First-principles data

Crystal, Symmetry, Method, min. optical phonon freq. at Γ (imag. as negative) [cm-1]
Sn₆SSe₅, "C2/m, No. 12", PET-OMat-S (machine-learned potential), -49.38
Mg₂Zn₃Se₂Te₃, "R3m, No. 160", MACE-MPA-0+D3(BJ) (machine-learned potential), 27.50
V4AuSiC2, P-6m2, SevenNet-l3i5 (machine-learned potential), 51.33
ScNbO₄ (scandium niobate), "C2/m, No. 12", PBEsol, 82.20
Ni₂AgSi, "P4/mmm, No. 123", PBEsol, 112.5
Mg2LaZn2Sn2, R-3m, PBEsol, 37.28
CuZn₈, "I4/mmm, No. 139", PET-MAD-S 1.6 (machine-learned potential), 91.80
Hf₂Au₃Cu, "P4mm, No. 99", PBEsol, 55.70